compound, system, functional, density of states within about 0.4 eV of the Fermi level [states/eV per atom]
NiAs-type IrSn, "substitutional Sb impurity at the Ir site (Sb_Ir), Sb doping level: 8.33%", r²SCAN+D3(BJ)-ATM, 0.454
moncheite (platinum ditelluride), "substitutional B impurity at the Pt site (B_Pt), 1 in every 18 substituted", MS-PBEl, 0.368